Calculated properties

Sc2HfO5 (space group Cmcm)
functional: r2SCAN
density: 5.40 g/cm³
energy above competing phases: 17 meV/atom
cohesive energy: 7.40 eV/atom

SnP2O7 (space group P21/c)
functional: HSE06
calculated least direct gap: 6.25 eV
density: 3.65 g/cm³
energy above competing phases: -90 meV/atom

TiV2O6 (space group P42/m), gap: HSE06, wavelength: 248, period: 100, width: 30, height: 150
functional: Meep, on r²SCAN+U with the gap of HSE06
wire-grid extinction ratio at 248 nm: 34.9 dB
wire-grid transmittance at 248 nm: 37 %

(B2P3H12)(BF4) (space group P1)
functional: HSE06
calculated least direct gap: 7.29 eV